Computed values

- orthorhombic AgC<sub>4</sub>N<sub>3</sub> (Ima2, no. 46), ultrathin sheet, 1-layer: DFT (LDA) electron affinity 2.8 eV
- orthorhombic Ca<sub>2</sub>ZrO<sub>4</sub> (Pbam, no. 55), (1 0 0) facet, 8.5 Å thick film: DFT-r2SCAN electron affinity 3.0 eV
- orthorhombic ordered Cd<sub>0.5</sub>Zn<sub>0.5</sub>S (Pmc2<sub>1</sub>, no. 26), (0 1 0) facet, 13.8 Å thick film: DFT-PBEsol electron affinity 4.1 eV
- triclinic MgTiO<sub>3</sub> (P-1, no. 2), (1 0 0) facet, 20.1 Å thick film: DFT-PBEsol electron affinity 2.1 eV
- monoclinic InNbO<sub>4</sub> (C2/m, no. 12), (0 0 1) facet, 13.3 Å thick film: r²SCAN+rVV10 electron affinity 5.2 eV
- rhombohedral ordered Ga<sub>0.4</sub>Al<sub>0.6</sub>P<sub>0.2</sub>As<sub>0.8</sub> (R3m, no. 160), (11-20) facet, 8.0 Å thick film: DFT (LDA) electron affinity 4.4 eV
- double perovskite Sr<sub>2</sub>YSbO<sub>6</sub>, (0 1 0) facet, 11.7 Å thick film: DFT-r2SCAN electron affinity 3.1 eV
- orthorhombic Ga<sub>3</sub>NPAs (Imm2, no. 44), (1 0 0) facet, 7.4 Å thick film: DFT-PBEsol electron affinity 4.7 eV
- Li2ZnSiS4 (I-4), (100) surface, 13.8 Å film: r²SCAN+D4 electron affinity 3.2 eV
- monoclinic K<sub>2</sub>HOBr (P2<sub>1</sub>/m, no. 11), (0 1 0) facet, 8.4 Å thick film: DFT (LDA) electron affinity 1.9 eV
- orthorhombic In<sub>2</sub>SnTeO<sub>8</sub> (Cmmm, no. 65), (0 1 0) facet, 10.5 Å thick film: HISS+SOC electron affinity 5.6 eV
- trigonal Tl<sub>2</sub>GeF<sub>6</sub> (P-3m1, no. 164), (11-20) facet, 11.6 Å thick film: HSE12 electron affinity 2.4 eV
- Mg2Si3O8 (C2/m), (110) surface, 9.4 Å film: DFT-r2SCAN electron affinity 2.6 eV
- monoclinic Mo<sub>3</sub>Re<sub>2</sub>S<sub>7</sub>Te<sub>3</sub> (Cm, no. 8), ultrathin sheet, 1-layer: DFT-r2SCAN (remark: doubtful) electron affinity 4.9 eV
- rhombohedral ordered MgSe<sub>0.25</sub>Te<sub>0.75</sub> (R3m, no. 160), (11-20) facet, 11.2 Å thick film: PBEsol+D3(BJ) electron affinity 3.3 eV
- monoclinic BiSb<sub>2</sub>GaTe<sub>6</sub> (Cm, no. 8), ultrathin sheet, N = 2 layers: HSE03 electron affinity 4.3 eV